At the DD-PBE0 on HSE06 geometries level, arsenic on the oxygen site (AsO) in monoclinic hafnium(IV) oxide in P2$_{1}$/c, No. 14 (charge +2, spin 1/2, on the O site with 3 Hf at a mean 2.08 Å, about C1 symmetry, nucleus: Hf with 6 O at 2.02 to 2.29 Å and 1 As at 2.83 Å, 2.83 Å from the atom with the most spin) (remark: this charge is never the stable one; the isotropic part lacks core polarization) shows an isotropic hyperfine coupling constant of ¹⁷⁷Hf of 62.6 MHz and a dipolar ¹⁷⁷Hf hyperfine coupling constant T (A∥ = a$_{iso}$ + 2T) of 9.58 MHz.